TiTaNb2 (Fm-3m), on the lattice of TiTaMo2
functional: DFT-PBEsol
minimum optical phonon frequency ω_min at the Γ point (imaginary modes negative): 161.3 cm⁻¹

Ba2AuP (R3m)
functional: PET-OMAD-S (machine-learned potential)
minimum optical phonon frequency ω_min at the Γ point (imaginary modes negative): 52.63 cm⁻¹
mean κ_lat (T = 300 K): 0.776 W m-1 K-1
κL perpendicular to c at 300 K: 0.803 W m-1 K-1
c-axis lattice thermal conductivity at 300 K: 0.722 W m-1 K-1
orientation-averaged phonon thermal conductivity at 300 K for isotopically pure material: 0.776 W m-1 K-1

MgCd3Te4 (P3m1)
functional: MACE-MPA-0 (machine-learned potential)
minimum optical phonon frequency ω_min at the Γ point (imaginary modes negative): 23.63 cm⁻¹

TiRh2Ga (I4/mmm)
functional: DFT-HSE06
minimum optical phonon frequency ω_min at the Γ point (imaginary modes negative): 145.2 cm⁻¹